First-principles data

Task: estimate the GGA-PBEsol result for Sr incorporated on the Nb sublattice (SrNb) in D022 NbPd₃ (I4/mmm) (1 in 9).
Answer: energy of substitution 0.93 eV